Computed values

amorphous In-Ga-Zn oxide (In:Ga:Zn = 10:1:1), O atom (of a hydroxyl; neighbours Ga at 1.89 Å (which has 5 O), In at 2.18 Å (5 O); H at 0.976 Å; 0.98 Å from the defect) at interstitial H (charge -1; as a hydroxyl; nearest metals Zn at 2.3 Å, Ga at 2.4 Å, In at 2.6 Å, In at 2.6 Å and In at 2.9 Å) by HSE06 ΔSCF on r2SCAN geometries (remark: a learned potential made the glass; it may ionize in a larger cell; metals trap two of the electrons, and in HSE06 such forms are almost never as stable as charge +1; includes a lasting rearrangement of the glass; without the cell's charged background, about 0.2 eV higher per unit of positive charge) → core-level O 1s binding-energy shift (relative to its element's mean in the defect-free film) 1.78 eV
α-cristobalite SiO₂(101) with 4.9 Q³ silanols/nm², O atom (bonded to C and Sn; accepting an H bond from O; one of 4 alike) of intact adsorbed Sn(OMe)4, θ = 0.61 nm⁻² by r2SCAN ΔSCF on r2SCAN+rVV10 geometries (remark: not checked against measurements) → core-level O 1s binding-energy shift (relative to O bonded to C and Sn in gaseous Sn(OMe)4) -0.47 eV, initial-state part of the O 1s shift (relative to O bonded to C and Sn in gaseous Sn(OMe)4) 0.11 eV, final-state (screening) part of the O 1s shift (relative to O bonded to C and Sn in gaseous Sn(OMe)4) -0.58 eV
pristine RuAl(110), O atom (in C10H9Co2O4; bonded to C, and to Ru of the surface) of reacted dicobalt hexacarbonyl tert-butylacetylene (split into C10H9Co2O4 (on Al and Ru), 2 × CO (on Ru) and H (on Ru)), θ = 1.00 nm⁻² by RPBE ΔSCF on r2SCAN+rVV10 geometries (remark: not checked against measurements; other products may be lower) → core-level O 1s binding-energy shift (relative to O bonded to C in gaseous CCTBA, after adding the adsorbate-free surface's work function) -3.87 eV
amorphous In-Ga-Zn-O (In:Ga:Zn = 1:3:2), O atom (neighbours Ga at 1.89 Å (which has 4 O), Ga at 2.08 Å (5 O), Zn at 2.09 Å (4 O), Zn at 2.12 Å (5 O)), defect-free, melt-quenched sample 3 by HSE06 ΔSCF on r2SCAN geometries (remark: not checked against measurements; a learned potential made the glass) → core-level O 1s binding-energy shift (relative to its element's mean in the defect-free film) 0.15 eV
Mo(110)/a-Al₂O₃/Mo(110) MIM structure with 6.2 added oxygen atoms per nm², O atom (bonded to 1 Nb at 2.04 Å and 3 Mo at 2.09 to 2.16 Å; bonded to the added Nb; 1.3 Å outside the electrode's outer plane) at Nb on Al's site (2.1 Å into the amorphous Al2O3 from the electrode's outer plane) in a stack by PBEsol ΔSCF on r2SCAN geometries (remark: atoms' shifts narrowly missed their lab check; one small model of the interface; the stack has a lower, rebuilt form; the shift's zero is unsure by a few tenths of an eV) → core-level O 1s binding-energy shift (relative to the mean line 3 to 5.5 Å from the metal in the amorphous Al2O3 without the defect) -0.64 eV, initial-state part of the O 1s shift (relative to the mean line 3 to 5.5 Å from the metal in the amorphous Al2O3 without the defect) 1.23 eV, final-state (screening) part of the O 1s shift (relative to the mean line 3 to 5.5 Å from the metal in the amorphous Al2O3 without the defect) -1.87 eV
A-type lanthanum oxide, substitutional silicon impurity at the lanthanum site, charge -1, atom: O with 1 Si at 1.73 Å and 3 La at 2.51 to 2.75 Å, 1.7 Å from the defect by HSE06 ΔSCF on r2SCAN geometries (remark: such values missed their lab check) → core-level O 1s binding-energy shift (relative to the same site in the perfect crystal) 0.58 eV, core-level O 1s binding-energy shift (relative to the mean over O's sites in the perfect crystal) 0.71 eV
amorphous-phase InGaZnO₄, O atom (neighbours Ga at 1.93 Å (which has 4 O), Zn at 1.96 Å (3 O), In at 2.13 Å (5 O), In at 2.48 Å (5 O); 2.03 Å from the defect) at an O vacancy (charge +2; the missing O was bonded to 2 In and 1 Zn; nearest metals In at 1.9 Å, In at 2.3 Å, Zn at 2.4 Å, Ga at 3.4 Å and Ga at 3.5 Å) by LAK ΔSCF on r2SCAN geometries (remark: not checked against measurements; a learned potential made the glass; includes a lasting rearrangement of the glass; without the cell's charged background, about 0.2 eV higher per unit of positive charge) → core-level O 1s binding-energy shift (relative to its element's mean in the defect-free film) 0.76 eV
Ir(111), with a quarter layer of O in fcc hollows (2×2), O atom (bonded to H and O; donating an H bond to O) of intact adsorbed H2O2, coverage 0.98 per nm² by PBEsol ΔSCF on r2SCAN+rVV10 geometries (remark: not checked against measurements; at best metastable, as a reacted form is lower) → core-level O 1s binding-energy shift (relative to O bonded to H and O in gaseous H2O2, after adding the adsorbate-free surface's work function) -3.62 eV
baddeleyite (zirconia), substitutional strontium impurity at the zirconium site, charge -2, atom: O with 2 Zr at 1.95 to 2.06 Å and 1 Sr at 2.30 Å, 2.3 Å from the defect by r2SCAN ΔSCF (remark: such values missed their lab check) → core-level O 1s binding-energy shift (relative to the same site in the perfect crystal) -0.88 eV, core-level O 1s binding-energy shift (relative to the mean over O's sites in the perfect crystal) -1.10 eV, initial-state part of the O 1s shift (relative to the same site in the perfect crystal) -0.93 eV, final-state (screening) part of the O 1s shift (relative to the same site in the perfect crystal) 0.05 eV
amorphous In-Ga-Zn-O (In:Ga:Zn = 1:2:1), O atom (neighbours Zn at 1.87 Å (which has 3 O), Ga at 1.88 Å (5 O), Zn at 2.09 Å (4 O), In at 2.36 Å (6 O); 2.41 Å from the defect) at an O vacancy (charge +2; the missing O was bonded to 1 Ga and 3 Zn; nearest metals Zn at 2.2 Å, Zn at 2.4 Å, Ga at 2.7 Å, Zn at 2.9 Å and In at 3.5 Å) by HSE06 ΔSCF on r2SCAN geometries (remark: not checked against measurements; a learned potential made the glass; without the cell's charged background, about 0.2 eV higher per unit of positive charge) → core-level O 1s binding-energy shift (relative to its element's mean in the defect-free film) -0.16 eV
clean monoclinic HfO₂(1̄11) slab, O atom (bonded to C; 2.9 Å above the adsorbate-free surface's top heavy atom; one of 2 alike) of intact adsorbed Mo(CO)6, θ = 0.76 nm⁻² by HSE06 ΔSCF on r2SCAN+rVV10 geometries (remark: not checked against measurements) → core-level O 1s binding-energy shift (relative to O bonded to C in gaseous hexacarbonylmolybdenum) -1.49 eV
bare Mo(110) slab, O atom (in MoO2; bonded to Mo, and to 3 Mo of the surface) of the adsorbed product of the step MoO2Cl* → MoO2* + Cl* (earlier: MoO2Cl2 dissociates at its bond to Cl), θ = 0.89 nm⁻² by PBEsol ΔSCF on r2SCAN+rVV10 geometries (remark: not checked against measurements; the product may have lower forms) → core-level O 1s binding-energy shift (relative to O bonded to Mo in gaseous MoO2Cl2, after adding the adsorbate-free surface's work function) -2.58 eV
Al2O3 on Ga-terminated GaAs(001), O atom (bonded to 3 Al at 1.81 to 1.90 Å; 5.2 Å into the amorphous Al2O3 from the interface) in a stack by HSE06 ΔSCF (remark: atoms' shifts narrowly missed their lab check; one small model of the interface) → core-level O 1s binding-energy shift (relative to the mean line inside the amorphous Al2O3) -0.52 eV
amorphous In-Ga-Zn-O (In:Ga:Zn = 1:4:1), O atom (neighbours Ga at 1.86 Å (which has 5 O), Ga at 2.05 Å (5 O), In at 2.13 Å (5 O); 1.92 Å from the defect) at an O vacancy (charge +2; the missing O was bonded to 3 Ga; nearest metals Ga at 1.8 Å, Ga at 2.1 Å, Ga at 2.3 Å, In at 2.8 Å and Ga at 3.3 Å) by r2SCAN ΔSCF (remark: not checked against measurements; a learned potential made the glass; includes a lasting rearrangement of the glass; without the cell's charged background, about 0.2 eV higher per unit of positive charge) → core-level O 1s binding-energy shift (relative to its element's mean in the defect-free film) -0.14 eV
TiN(111), with a full layer of O in the places of the next N, and H on one O in three, O atom (bonded to C and Hf; accepting an H bond from O; one of 4 alike) of intact adsorbed Hf(OMe)4, coverage 1.08 per nm² by RPBE ΔSCF on r2SCAN+rVV10 geometries (remark: not checked against measurements; an idealized termination; the hole is probably overscreened in this small cell) → core-level O 1s binding-energy shift (relative to O bonded to C and Hf in gaseous Hf(OMe)4, after adding the adsorbate-free surface's work function) -0.75 eV
amorphous In-Ga-Zn oxide (In:Ga:Zn = 2:2:1), hydroxyl's O at interstitial H (charge -1; with two electrons trapped on metals) by LAK ΔSCF on r2SCAN geometries (remark: a learned potential made the glass; without the cell's charged background, about 0.2 eV higher per unit of positive charge; some sites may ionize in a larger cell; some sites aren't minima in HSE06; some sites include a lasting rearrangement of the glass; most sites are probably less stable than at charge +1) → core-level O 1s binding-energy shift (relative to its element's mean in the defect-free film, mean over 32 sites) 1.09 eV, core-level O 1s binding-energy shift (relative to its element's mean in the defect-free film, lowest of 32 sites) 0.13 eV, core-level O 1s binding-energy shift (relative to its element's mean in the defect-free film, highest of 32 sites) 2.29 eV, core-level O 1s binding-energy shift (relative to its element's mean in the defect-free film, mean over the 4 sites where it's bonded to 2 In) 0.56 eV, core-level O 1s binding-energy shift (relative to its element's mean in the defect-free film, mean over the 4 sites where it's bonded to 2 In and 1 Ga) 1.42 eV, core-level O 1s binding-energy shift (relative to its element's mean in the defect-free film, mean over the 5 sites where it's bonded to 2 In and 1 Zn) 1.09 eV
rutile SnO2 in P42/mnm, F on O's site next to a vacancy of Sn, charge -3, atom: O with 2 Sn at 1.92 to 1.95 Å, 2.2 Å from the defect by PBEsol ΔSCF on r2SCAN geometries (remark: such values missed their lab check) → core-level O 1s binding-energy shift (relative to the perfect crystal) -2.48 eV
MIM structure with a monoclinic HfO₂(010) dielectric, TiN(001) electrodes and 3.7 × 10¹⁴ cm⁻² of excess O, O atom (bonded to 1 Ti at 1.93 Å and 2 Hf at 2.13 to 2.25 Å; 3.1 Å from the defect's centre; 2.1 Å into the monoclinic HfO2(010) from the electrode's outer plane) at O on N's site (in the electrode's outer plane) in a stack by PBEsol ΔSCF on r2SCAN geometries (remark: atoms' shifts narrowly missed their lab check; one small model of the interface) → core-level O 1s binding-energy shift (relative to the same atom without the defect) 0.05 eV, initial-state part of the O 1s shift (relative to the same atom without the defect) 0.07 eV, final-state (screening) part of the O 1s shift (relative to the same atom without the defect) -0.02 eV
amorphous In-Ga-Zn-O (In:Ga:Zn = 4:1:1), O atom (of a hydroxyl; neighbours In at 2.07 Å (which has 6 O), In at 2.21 Å (4 O), In at 2.54 Å (7 O); H at 0.973 Å; 0.97 Å from the defect) at interstitial H (charge -1; as a hydroxyl; nearest metals In at 2.4 Å, In at 2.5 Å, In at 2.8 Å, In at 2.9 Å and In at 2.9 Å) by HSE06 ΔSCF on r2SCAN geometries (remark: a learned potential made the glass; it may ionize in a larger cell; metals trap two of the electrons, and in HSE06 such forms are almost never as stable as charge +1; includes a lasting rearrangement of the glass; without the cell's charged background, about 0.2 eV higher per unit of positive charge) → core-level O 1s binding-energy shift (relative to its element's mean in the defect-free film) 1.59 eV
ZrO₂/SiO₂ gate stack on Si(001), O atom (bonded to 2 Si at 1.63 Å with an angle of 135°; 2.9 Å into the amorphous SiO2 from the Si/SiO2 interface at the channel's upper face) in a stack by HSE06 ΔSCF (remark: atoms' shifts narrowly missed their lab check; one small model of the interface) → core-level O 1s binding-energy shift (relative to the mean line inside the amorphous SiO2 on the channel's upper face) 0.03 eV
amorphous In-Ga-Zn-O (In:Ga:Zn = 4:2:3), O atom (neighbours Ga at 1.93 Å (which has 3 O), Ga at 1.96 Å (4 O), Zn at 1.99 Å (4 O), In at 2.26 Å (5 O); 2.81 Å from the defect) at an O vacancy holding one H (charge +1; as H on metal; the missing O was bonded to 1 In, 1 Ga and 2 Zn; nearest metals Ga at 1.7 Å, Zn at 2.1 Å, In at 2.5 Å, Zn at 2.8 Å and Zn at 3.5 Å) by r2SCAN ΔSCF (remark: not checked against measurements; a learned potential made the glass; without the cell's charged background, about 0.2 eV higher per unit of positive charge) → core-level O 1s binding-energy shift (relative to its element's mean in the defect-free film) 0.74 eV
amorphous In-Ga-Zn oxide (In:Ga:Zn = 3:1:2), O atom (of a hydroxyl; neighbours In at 2.15 Å (which has 6 O), In at 2.17 Å (6 O), Zn at 2.25 Å (5 O); H at 0.970 Å; 0.97 Å from the defect) at interstitial H (charge -1; as a hydroxyl; nearest metals In at 2.6 Å, In at 2.6 Å, Ga at 2.7 Å, Zn at 2.8 Å and In at 3.1 Å) by HSE06 ΔSCF on r2SCAN geometries (remark: a learned potential made the glass; it may ionize in a larger cell; metals trap two of the electrons, and in HSE06 such forms are almost never as stable as charge +1; without the cell's charged background, about 0.2 eV higher per unit of positive charge) → core-level O 1s binding-energy shift (relative to its element's mean in the defect-free film) 1.52 eV
4H-SiC substrate with its polar faces covered by nitrided SiO₂, O atom (bonded to 2 Si at 1.61 to 1.62 Å with an angle of 144°; 4.7 Å from the defect's centre; 3.2 Å into the amorphous SiO2 from the interface at the Si face (0001) of 4H-SiC) at an O vacancy (charge 0; 5.4 Å into the amorphous SiO2 from the interface at the Si face (0001) of 4H-SiC) in a stack by PBEsol ΔSCF on HSE06 geometries (remark: atoms' shifts narrowly missed their lab check; one small model of the interface) → core-level O 1s binding-energy shift (relative to the same atom without the defect) -0.01 eV, initial-state part of the O 1s shift (relative to the same atom without the defect) 0.02 eV, final-state (screening) part of the O 1s shift (relative to the same atom without the defect) -0.03 eV
4H-SiC(0001), with one H on each top Si atom, O atom (bonded to C and Si of the surface) of adsorbed atomic O, coverage 1.02 per nm² by r2SCAN ΔSCF on r2SCAN+rVV10 geometries (remark: not checked against measurements; at best metastable, as a reacted form is lower; a bond of the surface opens) → core-level O 1s binding-energy shift (relative to O bonded to 2 H in gaseous H2O) -3.11 eV, initial-state part of the O 1s shift (relative to O bonded to 2 H in gaseous H2O) 0.91 eV, final-state (screening) part of the O 1s shift (relative to O bonded to 2 H in gaseous H2O) -4.02 eV